DFT-r2SCAN gives FeRhIr intermetallic (Cmcm) a largest atom-resolved magnetic moment of 3.21 μ_B, a magnetisation μ0M of 0.00 T, an abs((N_↑ − N_↓)/(N_↑ + N_↓)) at EF of 0.0 % and an E(lowest non-FM order) − E(FM) of -40.6 meV per magnetic atom.

DFT-r2SCAN predicts that KLaMg7As6 (R3) has a ρ_calc of 3.70 g/cm³, an energy above the lowest-energy combination of other phases of 19 meV per atom and a cohesive energy of 3.19 eV per atom.